DFT results

With LDA, we obtain for layered hexagonal (held flat) Al0.75Sc0.25N with Ge on 6.25% of the cation sites and compensating vacancies on 2.08% of the cation sites (stress-free, one quasi-random Al32Sc12Ge3N48 cell) (remark: not checked against measurements) an energy above the wurtzite phase of 93.0 meV per formula unit.